Simulation summary

With DFT-LDA, we obtain for the RhAsTe(001) surface (P2_13) (12.3 Å film) (remark: doubtful: it includes the strain energy of another functional's geometry) a surface energy per unit area of 1.14 J m-2.
With GGA-PBEsol, we obtain for the GaIn4Te5(100) surface (Immm) (8.6 Å film) (remark: doubtful: this method may have relaxed the cell to another structure than the given one) a surface energy per unit area of 0.38 J m-2.
Calculations on the In2PAs(100) surface (Pca2_1) (10.9 Å film) with PET-OMAD-S (machine-learned potential) yield a surface energy per unit area of 0.51 J m-2.
With r2SCAN meta-GGA, we obtain for the (11-20) surface of MoPd3 (R-3m) (8.2 Å film) a surface energy per unit area of 1.98 J m-2.
Calculations on the GaBiO3(010) surface (Pmc2_1) (11.8 Å film) with r2SCAN+rVV10 yield a surface energy per unit area of 1.37 J m-2.
Calculations on the RuNb7(100) surface (I4/mmm) (11.4 Å film) with r2SCAN meta-GGA yield a surface energy per unit area of 2.40 J m-2.
With GGA-PBEsol, we obtain for the Ga2GeS(110) surface (I-42d) (7.9 Å film) a surface energy per unit area of 0.63 J m-2.
Calculations on the (001) surface of wolframite-type InVO4 (P2/c) (7.4 Å film) with HSE06 hybrid DFT yield a surface energy per unit area of 1.00 J m-2.
Calculations on the SrSeO3(100) surface (Pnma) (18.7 Å film) with GGA-PBEsol yield a surface energy per unit area of 0.30 J m-2.
With vdW-DF2, we obtain for the Ti4GeC2Bi(11-20) surface (P-6m2) (4.7 Å film) (remark: doubtful: it includes the strain energy of another functional's geometry) a surface energy per unit area of 1.37 J m-2.
Calculations on the Sn4RhLa2(110) surface (Amm2) (6.5 Å film) with r2SCAN+rVV10 yield a surface energy per unit area of 0.98 J m-2.
With r2SCAN+SOC, we obtain for the AuZr8(100) surface (I4/mmm) (4.8 Å film) (remark: doubtful: it includes the strain energy of another functional's geometry) a surface energy per unit area of 1.83 J m-2.
With SCAN+rVV10, we obtain for the NaCl-type RaO(110) surface (4.0 Å film) (remark: doubtful: it includes the strain energy of another functional's geometry) a surface energy per unit area of 0.55 J m-2.
Calculations on the Zn3BeTe4(100) surface (I-42m) (6.0 Å film) with HISS (remark: doubtful: it includes the strain energy of another functional's geometry) yield a surface energy per unit area of 0.89 J m-2.
With GGA-PBEsol, we obtain for the AlIn2NAs2(11-20) surface (P3m1) (5.9 Å film) a surface energy per unit area of 0.63 J m-2.
With vdW-DF, we obtain for the CuNiCo4(11-20) surface (P3m1) (4.9 Å film) (remark: doubtful: it includes the strain energy of another functional's geometry) a surface energy per unit area of 2.41 J m-2.